Calculated properties

Crystal & Symmetry & Case & Functional & Remark & Result \\
\hline
BBa2Ir2Sn2 & #12 & Sb_{Sn}, 1-in-8 replacement & DFT-HSE06 & - & density of states within about 0.4 eV of the Fermi level 0.317 states/eV per atom \\
Ag2Cu & #156 & Cd_{Ag} (site 3 of 6), 1-in-24 replacement & DFT-HSE06 & - & density of states within about 0.4 eV of the Fermi level 0.228 states/eV per atom \\
HfSb2 & I4/mcm & - & optPBE-vdW & - & density of states within about 0.2 eV of the Fermi level 0.241 states/eV per atom \\
Bi6Ca4O13 & #6 & K_{Ca}, 1-in-8 replacement & DFT-PBEsol & - & substitution energy 4.47 eV \\
Al5Co2 & #194 & In_{Al} (next to 10 Al and 3 Co), 1-in-20 replacement & vdW-DF & doubtful: it includes the strain energy of another functional's geometry & substitution energy 1.35 eV \\
Cd2In2O5 & #160 & (11-20) surface, thickness t = 7.1 Å & DFT-PBEsol & - & ionization potential 5.83 eV \\
CuGa4Rh3 & #139 & - & MACE-MPA-0 (machine-learned potential) & doubtful: it relaxed to a cell whose proportions differ from the given one's by over 8% & shear modulus (Hill average) 33.32 GPa; Young's modulus (Hill average) 93.35 GPa; elastic constant C11 220.3 GPa; elastic constant C12 112.3 GPa; elastic constant C13 148.3 GPa; elastic constant C33 160.2 GPa \\
Ag2Al2Cu & #44 & (010) surface, thickness t = 5.6 Å & DFT-HSE06 & doubtful: it includes the strain energy of another functional's geometry & surface energy 1.15 J/m2 \\
PbS2SeSn2 & #36 & (110) surface, thickness t = 5.7 Å & DFT-HSE06 & - & electron affinity 2.94 eV \\
AlOTi3 & #63 & neutral V_{Ti} (15-fold site), 30-atom supercell & N12 & - & density of states within about 0.4 eV of the Fermi level 0.689 states/eV per atom \\
PbSr2 & #62 & (110) surface, thickness t = 9.1 Å & DFT-PBEsol & doubtful & work function 2.81 eV \\
BiK2ScTe4 & #10 & Cl_{Te} (next to 2 Bi, 3 K and 1 Sc), 1-in-16 replacement & DFT-r2SCAN & - & lattice constant a 7.819 Å; lattice constant b 4.424 Å; lattice constant c 8.459 Å; mean distance from the doped site to its 6 nearest neighbours 3.295 Å; change in volume per atom -0.235 % \\
ClH2HgN & #51 & neutral V_{N}, 40-atom supercell & r²SCAN+D3(BJ) & - & computed widest gap near the Fermi level 1.503 eV; computed gap between filled and empty levels 0.383 eV \\
Ca2Zn11CuGe4 & I4/mmm & - & DFT-PBEsol & - & bulk modulus 79 GPa \\
NiRu4 & #71 & (010) surface, thickness t = 7.4 Å & DFT-HSE06 & doubtful: it includes the strain energy of another functional's geometry & surface energy 3.19 J/m2 \\
Ag7Au2 & #189 & (10-10) surface, thickness t = 6.9 Å & HSE12s & doubtful: it includes the strain energy of another functional's geometry & surface energy 0.76 J/m2 \\
Ba3Ga2 & #127 & neutral Kr_{i}, in the barium-rich limit, using a cell of 30 atoms & DFT-HSE06 & doubtful: it includes the strain energy of another functional's geometry & formation energy 1.70 eV \\
Ag6Sn2Zn & #71 & - & PET-OMat-S (machine-learned potential) & without LO-TO splitting & highest zone-center phonon 158 cm-1 \\
Ga4PtRu2 & #139 & Cu_{Pt}, 1-in-4 replacement & DFT-r2SCAN & - & substitution energy 1.05 eV \\
EuPPd & #194 & - & HSE12 & - & density of states within about 0.2 eV of the Fermi level 0.420 states/eV per atom; spin polarisation near the Fermi level 51.90 %; largest spin moment on one atom 6.906 μB \\
zinc metagermanate ilmenite & - & Ag_{Ge}, 1-in-8 replacement & DFT-HSE06 & - & net spin moment of the cell 1 μB; largest spin moment on one atom 0.308 μB \\
AuRbS2Zn & #67 & neutral Au_{S}, 30-atom supercell, referenced to the pure elements & DFT-HSE06 & doubtful: it includes the strain energy of another functional's geometry & formation energy 3.58 eV \\
Ir2PbY5 & #69 & - & DFT-PBEsol & - & density of states within about 0.4 eV of the Fermi level 0.941 states/eV per atom \\
VRh & P4/mmm & Mn substituting for V, 1 in 16 & HISS & - & density of states within about 0.4 eV of the Fermi level 0.529 states/eV per atom \\